GdNiZn (P31m), Al substituting for Ni (9-fold site), 1 in 9; HSE; density of states within about 0.4 eV of the Fermi level: 0.526 states/eV per atom; spin polarisation near the Fermi level: 6.76 %; net spin moment of the cell: 66.64 μB; largest spin moment on one atom: 7.175 μB